Computed values

BaPt$_3$In$_4$ intermetallic (P4/mmm) was studied in r²SCAN (remark: metallic, and in good metals electrons carry most of the heat), where its bulk over shear modulus equals 3.56, its longitudinal sound speed equals 3.44 km/s, its transverse sound speed equals 1.56 km/s, its mean sound speed equals 1.76 km/s, its Debye temperature equals 183 K and its minimum lattice thermal conductivity equals 0.45 W/(m K).
Ti$_2$MnRh$_2$CuAl$_2$ (P-4m2) was studied in r²SCAN, where its states at the Fermi level equals 0.31 per eV per atom.
the manganese vanadium fluoride Mn$_2$VF$_6$ (P4$_2$/mnm) was studied in r2SCAN+U, where its gap slope with pressure equals 5.7 meV/GPa, its computed gap slope with log volume equals -0.55 eV, its computed least direct gap slope with log volume equals -0.55 eV, its log moment slope with log volume equals 0.07 and its hydrostatic bulk modulus equals 96.4 GPa.
Within r²SCAN, Sc2MgAu4In (R-3m) is found to have a states at the Fermi level per eV per atom of its element (Sc 3d) of 0.87, a states at the Fermi level per eV per atom of its element (Au 5d) of 0.075, a states at the Fermi level per eV per atom of its element (In 5s) of 0.028 and a states at the Fermi level per eV per atom of its element (In 5p) of 0.41.
Within r²SCAN, Zr$_2$TlC (zirconium thallium carbide) (P6$_3$/mmc) is found to have an electrons per atom (filled shells, Zr 4d) of 2.9, an electrons per atom (filled shells, Tl 6s) of 1.4, a band centre from the Fermi level (filled shells, Tl 6s) of -6.38 eV, an electrons per atom (filled shells, Tl 6p) of 2.2, a band centre from the Fermi level (filled shells, Tl 6p) of -2.11 eV and an electrons per atom (filled shells, C 2p) of 3.3.
99Ru Mössbauer spectroscopy of ScRu$_4$Ga$_3$ intermetallic (Pmmm) was studied in r²SCAN, where its mean isomer shift against Ru metal equals -0.49 mm/s.
Within r²SCAN, Pt2TiGa (Pmmn) is found to have a unscreened plasma energy of free electrons of 3.77 eV, a least unscreened plasma energy over polarisations of 3.26 eV, a lowest plasmon of 13.40 eV, a sunlight absorbed by an opaque piece of 45 %, a daylight through a 10 nm film of 23 % and a width of hyperbolic range of 0.00 eV.
Within r²SCAN, the strontium platinum germanide SrPtGe (P-6m2) is found to have a computed band gap of 0.0 eV.